First-principles data

| Formula | Symmetry | Case | Theory | Result |
|---|---|---|---|---|
| MgHfAs2 | I-42d | - | HSE06@PBE | computed Eg^dir 2.410 eV |
| lanthanum yttrium oxide | P3m1 | biaxially strained by +1.5% in the (10-10) plane | DFT (r2SCAN) | average electron effective mass 1.03 m_e |